First-principles data

bare Rh(111), reaction Me* → CH2* + H* (ligand's decomposition on a metal; following CH4 → Me* + H), 0.99 nm² cell by r2SCAN+rVV10 (remark: r2SCAN+rVV10's magnetism here may be an artefact) => transition-state Bader charge of the reacting C atom -0.34 e, transition-state Bader charge of the reacting H atom 0.01 e